TaTiNb4Si4 in P4/m, +1% biaxial strain in the (001) plane / rVV10 / density of states within about 0.2 eV of the Fermi level: 0.571 states/eV per atom
In3GaP2Sb2 in Cm / MACE-MPA-0 (machine-learned potential) / lowest optical phonon at the zone centre (negative if imaginary): 41.92 cm⁻¹
LaCoSi3 in I4mm / LDA / volume: 16 Å³ per atom
Mo2Cr3Fe in R-3m, at 8 GPa / MS-B86bl / volume: 12 Å³ per atom
InGa2Al3As6 in P3m1 / PET-OMAD-S+D3(BJ) (machine-learned potential) / volume: 23 Å³ per atom
CsI in Fm-3m / TPSS (remark: doubtful: it includes the strain energy of another functional's geometry) / energy relative to the CsCl type structure: -35.06 meV/atom
Zr2RhZn in Fm-3m / LAK (remark: doubtful: it includes the strain energy of another functional's geometry) / formation energy: -0.4 eV per atom
SrMgAl2 in R3m / r²SCAN / volume: 27 Å³ per atom
MgCdS2 in P4/mmm / GGA-PBEsol / volume: 19 Å³ per atom
SrMgZnN2 in I4mm / GGA-PBEsol / density of states within about 0.2 eV of the Fermi level: 0.036 states/eV per atom
WTiC2 in P-6 / GGA-PBEsol / volume: 11 Å³ per atom
Ca3SrTaNbO9 in P3m1 / GGA-PBEsol / formation energy: -2.9 eV per atom
Rb2TaMnF6 in Fm-3m / MACE-MPA-0 (machine-learned potential) / volume: 18 Å³ per atom
GaCl2I in P-1, at 2 GPa / rVV10 (remark: without LO-TO splitting) / highest zone-center phonon frequency: 390 cm⁻¹
CoCu8 in I4/mmm / r²SCAN / density: 9.118 g/cm³ / mean distance to the nearest neighbour: 2.529 Å / lattice constant a: 7.590 Å / lattice constant c: 3.587 Å / mean distance from the Co site to its 12 nearest neighbours: 2.532 Å
Zn2Ge2P2SbAs in P1, +1.6% biaxial strain in the (001) plane / DD-RSH-CAM+SOC / calculated band gap: 1.0 eV